| formula | symmetry | case | functional | remark | result |
|---|---|---|---|---|---|
| amorphous Al2O3 on amorphous InGaZn4O7 | - | O atom (bonded to 3 Al at 1.81 to 1.87 Å; 2.6 Å from the defect's centre; 1.5 Å into the amorphous Al2O3 from the interface) at an O vacancy with added F (charge +1; 1.0 Å into the amorphous InGaZn4O7 from the interface) in a stack | PBEsol ΔSCF on HSE06 geometries | atoms' shifts narrowly missed their lab check; one small model of the interface; includes a wider rearrangement of the stack | core-level O 1s binding-energy shift (relative to the mean line inside the amorphous Al2O3 without the defect) 0.77 eV; initial-state part of the O 1s shift (relative to the mean line inside the amorphous Al2O3 without the defect) 0.87 eV; final-state (screening) part of the O 1s shift (relative to the mean line inside the amorphous Al2O3 without the defect) -0.10 eV |
| La-doped HfO2/SiO2 bilayer on the Si(001) substrate | - | O atom (bonded to 1 P at 1.65 Å and 1 Si at 1.66 Å with an angle of 147°; bonded to the added P; at the Si/SiO2 interface at the channel's lower face) at a Si dangling bond (backed by two Si and one O) with P in place of the Si (charge 0; 0.3 Å into the Si from the Si/SiO2 interface at the channel's lower face) in a stack | r2SCAN ΔSCF on HSE06 geometries | atoms' shifts narrowly missed their lab check; one small model of the interface | core-level O 1s binding-energy shift (relative to the same atom without the defect) 0.14 eV |
| amorphous In-Ga mixed oxide with a molar In-to-Ga ratio of 1:2 | - | O atom (neighbours Ga at 1.86 Å (which has 4 O), Ga at 1.89 Å (5 O), In at 2.10 Å (5 O); 2.72 Å from the defect) at an O vacancy (charge 0; the missing O was bonded to 2 Ga; nearest metals Ga at 1.6 Å, Ga at 1.7 Å, Ga at 2.6 Å, In at 3.3 Å and In at 3.5 Å) | r2SCAN ΔSCF | not checked against measurements; a learned potential made the glass | core-level O 1s binding-energy shift (relative to its element's mean in the defect-free film) 0.12 eV |
| non-crystalline In–Ga–Zn oxide with [In]:[Ga]:[Zn] = 1:2:1 | - | O atom (of a hydroxyl; neighbours Ga at 1.87 Å (which has 4 O), Zn at 2.10 Å (5 O); H at 0.985 Å; 0.98 Å from the defect) at interstitial H (charge +1; as a hydroxyl; nearest metals Ga at 2.4 Å, Ga at 2.8 Å, Ga at 2.8 Å, Zn at 2.8 Å and Ga at 2.9 Å) | LAK ΔSCF on r2SCAN geometries | a learned potential made the glass; includes a lasting rearrangement of the glass; without the cell's charged background, about 0.2 eV higher per unit of positive charge | core-level O 1s binding-energy shift (relative to its element's mean in the defect-free film) 1.29 eV |
| amorphous HfO2/amorphous SiO2 heterostructure | - | O atom (bonded to 4 Hf at 2.06 to 2.44 Å; 4.1 Å from the defect's centre; 2.8 Å into the amorphous HfO2 from the interface) at interstitial O (charge -2; 0.3 Å into the amorphous SiO2 from the interface) in a stack | PBEsol ΔSCF on HSE06 geometries | atoms' shifts narrowly missed their lab check; one small model of the interface; includes a wider rearrangement of the stack; atoms move off their sites | core-level O 1s binding-energy shift (relative to the mean line inside the amorphous HfO2 without the defect) -0.40 eV; initial-state part of the O 1s shift (relative to the mean line inside the amorphous HfO2 without the defect) -0.29 eV; final-state (screening) part of the O 1s shift (relative to the mean line inside the amorphous HfO2 without the defect) -0.11 eV |
| non-crystalline In–Ga–Zn oxide with [In]:[Ga]:[Zn] = 3:1:1 | - | O atom (neighbours Zn at 1.88 Å (which has 4 O), In at 2.10 Å (5 O), In at 2.14 Å (6 O); 2.38 Å from the defect) at an O vacancy with one H 3.4 Å away (charge -1; as H on metal; the missing O was bonded to 2 In, 1 Ga and 1 Zn; the metals nearest to the vacant site are In at 1.9 Å, In at 1.9 Å, In at 2.5 Å, Zn at 2.5 Å and Ga at 3.3 Å) | r2SCAN ΔSCF | not checked against measurements; a learned potential made the glass; metals trap two of the electrons, and in HSE06 such forms are almost never as stable as charge +1; without the cell's charged background, about 0.2 eV higher per unit of positive charge | core-level O 1s binding-energy shift (relative to its element's mean in the defect-free film) -1.49 eV |
| amorphous Ga-Zn oxide (Ga:Zn = 1:1) | - | O atom (neighbours Ga at 1.81 Å (which has 4 O), Zn at 1.85 Å (4 O), Zn at 1.91 Å (4 O)), defect-free, quenched sample 8 | HSE06 ΔSCF on r2SCAN geometries | not checked against measurements; a learned potential made the glass | core-level O 1s binding-energy shift (relative to its element's mean in the defect-free film) -0.34 eV |
| monoclinic HfO2(010) between Pt(111) electrodes | - | O atom (bonded to 3 Hf at 2.03 to 2.16 Å; 0.5 Å from the defect's centre; 3.7 Å into the monoclinic HfO2(010) from the electrode's outer plane) at an O vacancy (4.1 Å into the monoclinic HfO2(010) from the electrode's outer plane) in a stack | r2SCAN ΔSCF | atoms' shifts narrowly missed their lab check; one small model of the interface; atoms move off their sites; the defect has rebonded away from its first site | core-level O 1s binding-energy shift (relative to the same atom without the defect) 0.81 eV |
| hydroxyl-covered (0001) face of alpha-Al2O3 bearing 15.3 bridged OH groups per square nanometre | - | O atom (in C9H21O3Ti; bonded to C and Ti; accepting an H bond from O; one of 3 alike) of the adsorbed product of the step O-H* + Ti(OiPr)4 → O-Ti(OiPr)3* + iPrOH, coverage 0.73 per nm² | PBEsol ΔSCF on r2SCAN+rVV10 geometries | not checked against measurements; the product may have lower forms | core-level O 1s binding-energy shift (relative to O bonded to C and Ti in gaseous Ti(OiPr)4) -1.43 eV |
| non-crystalline In–Ga–Zn oxide with [In]:[Ga]:[Zn] = 3:2:1 | - | O atom (neighbours Ga at 1.91 Å (which has 5 O), In at 2.19 Å (6 O), In at 2.20 Å (5 O), In at 2.23 Å (5 O); 2.5 Å from the defect) at interstitial H (charge -1; as H on metal; nearest metals In at 1.8 Å, In at 2.2 Å, Zn at 2.8 Å, In at 3.2 Å and Ga at 3.4 Å) | HSE06 ΔSCF on r2SCAN geometries | not checked against measurements; a learned potential made the glass; usually not the lowest form at this charge; without the cell's charged background, about 0.2 eV higher per unit of positive charge | core-level O 1s binding-energy shift (relative to its element's mean in the defect-free film) -0.60 eV |
| HfO2 (amorphous) contacted on both sides by Ti3AlC(001) | - | O atom (bonded to 1 Ti at 1.95 Å and 3 Hf at 2.03 to 2.70 Å; 2.8 Å from the defect's centre; 1.9 Å into the amorphous HfO2 from the electrode's outer plane) at interstitial N (0.3 Å outside the electrode's outer plane) in a stack | LAK ΔSCF on r2SCAN geometries | atoms' shifts narrowly missed their lab check; one small model of the interface; the stack's own moments are left out; the shift's zero is unsure by a few tenths of an eV | core-level O 1s binding-energy shift (relative to the mean line 3 to 5.5 Å from the metal in the amorphous HfO2 without the defect) -0.25 eV |
| amorphous HfO2/amorphous InGaZn4O7 heterostructure | - | O atom (bonded to 1 H at 1.00 Å, 2 Zn at 2.04 to 2.05 Å and 1 In at 2.14 Å; bonded to the added H; 2.2 Å into the amorphous InGaZn4O7 from the interface) at an O vacancy with added 2 H (charge +4; 2.0 Å into the amorphous InGaZn4O7 from the interface) in a stack | r2SCAN ΔSCF on HSE06 geometries | atoms' shifts narrowly missed their lab check; one small model of the interface; includes a wider rearrangement of the stack; the passivant doesn't stay bonded at the defect | core-level O 1s binding-energy shift (relative to the same atom without the defect) 2.42 eV |
| a-Ga2O3 | - | O atom (neighbours Ga at 1.84 Å (which has 4 O), Ga at 1.90 Å (5 O), Ga at 2.01 Å (5 O)), defect-free, quenched sample 7 | r2SCAN ΔSCF | not checked against measurements; a learned potential made the glass | core-level O 1s binding-energy shift (relative to its element's mean in the defect-free film) -0.72 eV |
| amorphous Al2O3/amorphous In3GaZn2O8 heterostructure | - | O atom (bonded to 1 W at 1.77 Å and 1 Zn at 2.22 Å with an angle of 101°; bonded to the added W; 6.4 Å into the amorphous In3GaZn2O8 from the other interface) at W on In's site with added H (charge +4; 7.1 Å into the amorphous In3GaZn2O8 from the interface) in a stack | r2SCAN ΔSCF on HSE06 geometries | atoms' shifts narrowly missed their lab check; one small model of the interface; includes a wider rearrangement of the stack | core-level O 1s binding-energy shift (relative to the same atom without the defect) 2.01 eV |
| bilayer model 2 of a-SiO2 on top of a-InGaZnO4 | - | O atom (bonded to 1 N at 1.45 Å, 1 Ga at 1.97 Å and 1 In at 2.13 Å; bonded to the added N; 1.6 Å into the amorphous InGaZnO4 from the interface) at an O vacancy with added N (charge +1; 2.2 Å into the amorphous InGaZnO4 from the interface) in a stack | r2SCAN ΔSCF on HSE06 geometries | atoms' shifts narrowly missed their lab check; one small model of the interface; includes a wider rearrangement of the stack; atoms move off their sites | core-level O 1s binding-energy shift (relative to the mean line inside the amorphous InGaZnO4 without the defect) 1.36 eV |
| non-crystalline In–Ga–Zn oxide with [In]:[Ga]:[Zn] = 2:3:1 | - | O atom (neighbours Ga at 1.87 Å (which has 5 O), Ga at 1.92 Å (4 O), Zn at 2.05 Å (5 O); 2.42 Å from the defect) at an O vacancy holding one H (charge -1; as H on metal; the missing O was bonded to 1 In, 2 Ga and 1 Zn; nearest metals Zn at 1.6 Å, Ga at 2.0 Å, Ga at 2.1 Å, In at 2.5 Å and Ga at 2.9 Å) | LAK ΔSCF on r2SCAN geometries | not checked against measurements; a learned potential made the glass; it may ionize in a larger cell; metals trap two of the electrons, and in HSE06 such forms are almost never as stable as charge +1; without the cell's charged background, about 0.2 eV higher per unit of positive charge | core-level O 1s binding-energy shift (relative to its element's mean in the defect-free film) -0.11 eV |
| monoclinic hafnium(IV) oxide | - | missing hafnium atom adjacent to lithium at an interstitial site (v(Hf)–Li(i)), charge -1, atom: O with 1 O at 1.49 Å, 1 Li at 2.09 Å and 1 Hf at 2.15 Å, 2.1 Å from the defect | r2SCAN ΔSCF | such values missed their lab check | core-level O 1s binding-energy shift (relative to the same site in the perfect crystal) 1.60 eV; core-level O 1s binding-energy shift (relative to the mean over O's sites in the perfect crystal) 1.36 eV; initial-state part of the O 1s shift (relative to the same site in the perfect crystal) 1.49 eV; final-state (screening) part of the O 1s shift (relative to the same site in the perfect crystal) 0.11 eV |
| non-crystalline In–Ga–Zn oxide with [In]:[Ga]:[Zn] = 1:3:2 | - | O atom (neighbours Ga at 1.84 Å (which has 4 O), Ga at 1.88 Å (4 O), Ga at 1.98 Å (5 O), In at 2.53 Å (6 O); 2.4 Å from the defect) at an O vacancy (charge +2; the missing O was bonded to 1 In, 2 Ga and 1 Zn; nearest metals In at 2.1 Å, Zn at 2.3 Å, Ga at 2.4 Å, Ga at 2.4 Å and In at 2.8 Å) | LAK ΔSCF on r2SCAN geometries | not checked against measurements; a learned potential made the glass; without the cell's charged background, about 0.2 eV higher per unit of positive charge | core-level O 1s binding-energy shift (relative to its element's mean in the defect-free film) 0.79 eV |
| amorphous Ga-Zn mixed oxide with a molar Ga-to-Zn ratio of 1:5 | - | O atom (of a hydroxyl; neighbours Zn at 1.95 Å (which has 4 O), Zn at 2.03 Å (4 O); H at 0.967 Å; 0.97 Å from the defect) at interstitial H (charge -1; as a hydroxyl; nearest metals Zn at 2.5 Å, Zn at 2.5 Å, Zn at 3.3 Å, Zn at 3.4 Å and Zn at 3.6 Å) | LAK ΔSCF on r2SCAN geometries | a learned potential made the glass; it may ionize in a larger cell; metals trap two of the electrons, and in HSE06 such forms are almost never as stable as charge +1; without the cell's charged background, about 0.2 eV higher per unit of positive charge | core-level O 1s binding-energy shift (relative to its element's mean in the defect-free film) 0.76 eV |
| bare β-Si3N4(0001) | - | O atom (in C4H10AlO; bonded to C and Al, and to Si of the surface) of the adsorbed product of the step AlMe2(OiPr) → AlMe(OiPr)* + Me*, coverage 0.67 per nm² | r2SCAN ΔSCF on r2SCAN+rVV10 geometries | not checked against measurements; the surface is metastable, as it has a lower form; the product may have lower forms | core-level O 1s binding-energy shift (relative to O bonded to C and Al in gaseous AlMe2(OiPr)) 1.57 eV; initial-state part of the O 1s shift (relative to O bonded to C and Al in gaseous AlMe2(OiPr)) 2.80 eV; final-state (screening) part of the O 1s shift (relative to O bonded to C and Al in gaseous AlMe2(OiPr)) -1.23 eV |
| amorphous Si2N2O terminated with 1.7 NH2, 3.4 OH and 3.4 NH per nm² | - | O atom (bonded to C, and to Si of the surface) of intact adsorbed hexafluoroacetylacetone (enol), coverage 0.85 per nm² | r2SCAN ΔSCF on r2SCAN+rVV10 geometries | not checked against measurements; one small patch, and a learned potential made the glass; the surface is metastable, as it has a lower form; at best metastable, as a reacted form is lower | core-level O 1s binding-energy shift (relative to O bonded to C in gaseous Hhfac) -1.62 eV; initial-state part of the O 1s shift (relative to O bonded to C in gaseous Hhfac) -0.71 eV; final-state (screening) part of the O 1s shift (relative to O bonded to C in gaseous Hhfac) -0.91 eV |
| amorphous Ga-Zn oxide (Ga:Zn = 5:1) | - | O atom (neighbours Ga at 1.82 Å (which has 4 O), Ga at 1.89 Å (5 O), Ga at 1.94 Å (5 O); 3.33 Å from the defect) at interstitial H (charge -1; as H on metal; nearest metals Zn at 1.7 Å, Ga at 1.7 Å, Ga at 2.6 Å, Ga at 2.6 Å and Ga at 3.3 Å) | LAK ΔSCF on r2SCAN geometries | not checked against measurements; a learned potential made the glass; usually not the lowest form at this charge; without the cell's charged background, about 0.2 eV higher per unit of positive charge | core-level O 1s binding-energy shift (relative to its element's mean in the defect-free film) -0.47 eV |
| amorphous In-Zn mixed oxide with a molar In-to-Zn ratio of 1:5 | - | O atom (neighbours Zn at 1.94 Å (which has 3 O), Zn at 2.01 Å (4 O), Zn at 2.01 Å (5 O), Zn at 2.04 Å (4 O); 3.33 Å from the defect) at interstitial H (charge -1; as H on metal; nearest metals Zn at 1.7 Å, Zn at 1.7 Å, Zn at 2.6 Å, In at 2.6 Å and In at 3.3 Å) | LAK ΔSCF on r2SCAN geometries | not checked against measurements; a learned potential made the glass; usually not the lowest form at this charge; without the cell's charged background, about 0.2 eV higher per unit of positive charge | core-level O 1s binding-energy shift (relative to its element's mean in the defect-free film) 0.31 eV |
| a-HfO2-coated WSe2 monolayer | - | O atom (bonded to 1 H at 0.99 Å and 3 Hf at 2.23 to 2.52 Å; bonded to the added H; 6.7 Å into the amorphous HfO2 from the interface) at interstitial H (charge +1; 6.7 Å into the amorphous HfO2 from the interface) in a stack | HSE06 ΔSCF on HSE06+D3(BJ) geometries | atoms' shifts narrowly missed their lab check; one small model of the interface; includes a wider rearrangement of the stack | core-level O 1s binding-energy shift (relative to the mean line inside the amorphous HfO2 without the defect) 1.55 eV |
| orthorhombic Hf0.5Zr0.5O2 sandwiched between two TiN(111) electrodes | - | O atom (bonded to 2 Ti at 2.14 to 2.33 Å and 3 Zr at 2.22 to 2.37 Å; 2.4 Å from the defect's centre; 1.5 Å outside the electrode's outer plane that the polarization points towards) at a Ti vacancy (in the electrode's outer plane that the polarization points towards) in a stack | LAK ΔSCF on r2SCAN geometries | atoms' shifts narrowly missed their lab check; one small model of the interface; atoms move off their sites; the stack's own moments are left out | core-level O 1s binding-energy shift (relative to the same atom without the defect) 0.00 eV |
| non-crystalline In–Ga–Zn oxide with [In]:[Ga]:[Zn] = 3:1:2 | - | O atom (of those within 4 Å) whose 1s level changes most at an O vacancy holding one H (charge -1; with two electrons trapped on metals) | r2SCAN ΔSCF | not checked against measurements; a learned potential made the glass; without the cell's charged background, about 0.2 eV higher per unit of positive charge; most sites may ionize in a larger cell; some sites aren't minima in HSE06; some sites include a lasting rearrangement of the glass; most sites are probably less stable than at charge +1 | core-level O 1s binding-energy shift (relative to its element's mean in the defect-free film, mean over 22 sites) -0.38 eV; core-level O 1s binding-energy shift (relative to its element's mean in the defect-free film, lowest of 22 sites) -0.96 eV; core-level O 1s binding-energy shift (relative to its element's mean in the defect-free film, highest of 22 sites) 0.68 eV; core-level O 1s binding-energy shift (relative to its element's mean in the defect-free film, mean over the 4 sites where it's bonded to 2 In and 1 Ga) -0.07 eV; core-level O 1s binding-energy shift (relative to its element's mean in the defect-free film, mean over the 3 sites where it's bonded to 2 In, 1 Ga and 1 Zn) -0.19 eV; core-level O 1s binding-energy shift (relative to its element's mean in the defect-free film, mean over the 3 sites where it's bonded to 2 In and 1 Zn) -0.78 eV |
| amorphous In-Zn mixed oxide with a molar In-to-Zn ratio of 2:1 | - | O atom (neighbours Zn at 2.06 Å (which has 4 O), In at 2.12 Å (5 O), In at 2.16 Å (5 O), In at 2.52 Å (6 O); 1.9 Å from the defect) at an O vacancy (charge +2; the missing O was bonded to 3 In; nearest metals In at 1.9 Å, In at 2.2 Å, In at 2.5 Å, In at 3.0 Å and In at 3.2 Å) | LAK ΔSCF on r2SCAN geometries | not checked against measurements; a learned potential made the glass; without the cell's charged background, about 0.2 eV higher per unit of positive charge | core-level O 1s binding-energy shift (relative to its element's mean in the defect-free film) 0.18 eV |
| bare Cu(111) | - | O atom (in CO; bonded to C) of the adsorbed product of the step Ni(CO)4 → Ni(CO)3* + CO*, coverage 1.14 per nm² | PBEsol ΔSCF on r2SCAN+rVV10 geometries | not checked against measurements; the product may have lower forms | core-level O 1s binding-energy shift (relative to O bonded to C in gaseous Ni(CO)4, after adding the adsorbate-free surface's work function) -3.99 eV |
| quartz (silicon(IV) oxide) | #154 | gallium at the silicon position adjacent to potassium at an interstitial site (Ga(Si)–K(i)), charge 0, atom: O with 1 Si at 1.59 Å, 1 Ga at 1.85 Å and 1 K at 2.38 Å, 1.8 Å from the defect | HSE06 ΔSCF on r2SCAN geometries | such values missed their lab check | core-level O 1s binding-energy shift (relative to the perfect crystal) -1.27 eV |
| amorphous Al2O3 on amorphous SiO2 | - | O atom (bonded to 3 Al at 1.78 to 1.89 Å; 3.0 Å from the defect's centre; 3.1 Å into the amorphous Al2O3 from the interface) at an O vacancy with added 2 H (charge 0; 1.3 Å into the amorphous Al2O3 from the interface) in a stack | PBEsol ΔSCF on HSE06 geometries | atoms' shifts narrowly missed their lab check; one small model of the interface | core-level O 1s binding-energy shift (relative to the same atom without the defect) 0.01 eV; initial-state part of the O 1s shift (relative to the same atom without the defect) 0.14 eV; final-state (screening) part of the O 1s shift (relative to the same atom without the defect) -0.13 eV |
| orthorhombic Hf0.5Zr0.5O2 between W(001) electrodes with 6.0 more O per nm² | - | O atom (bonded to 1 W at 2.00 Å and 2 Zr at 2.09 to 2.12 Å; 3.4 Å from the defect's centre; 2.1 Å into the orthorhombic Hf0.5Zr0.5O2 from the electrode's outer plane that the polarization points towards) at C on O's site (in the electrode's outer plane that the polarization points towards) in a stack | PBEsol ΔSCF on r2SCAN geometries | atoms' shifts narrowly missed their lab check; one small model of the interface; the stack has a lower, rebuilt form; atoms move off their sites; the shift's zero is unsure by a few tenths of an eV | core-level O 1s binding-energy shift (relative to the mean line 3 to 5.5 Å from the metal in the orthorhombic Hf0.5Zr0.5O2 without the defect) 0.04 eV; initial-state part of the O 1s shift (relative to the mean line 3 to 5.5 Å from the metal in the orthorhombic Hf0.5Zr0.5O2 without the defect) 0.57 eV; final-state (screening) part of the O 1s shift (relative to the mean line 3 to 5.5 Å from the metal in the orthorhombic Hf0.5Zr0.5O2 without the defect) -0.53 eV |
| zircon-type ZrSiO4 | - | oxygen–zirconium divacancy (v(O)–v(Zr)), charge 0, atom: O with 1 O at 1.49 Å and 1 Si at 1.70 Å, 1.9 Å from the defect | HSE06 ΔSCF on r2SCAN geometries | such values missed their lab check | core-level O 1s binding-energy shift (relative to the perfect crystal) 2.15 eV |